First-principles data

When ordered Sn0.25Si0.75O2 (space group C2/m) is calculated with GGA-PBE, the calculated band gap is 3.05 eV.

When the (100) face of ordered Ga0.8Al0.2As (space group I-4) (film thickness 13.6 Å) is calculated with GGA-PBEsol, the calculated band gap is 0.80 eV. In experiments on Ga0.8Al0.2As (alloy, F-43m), the band gap is 1.76 eV (film, low temperature, -400 mV bias, photocurrent onset).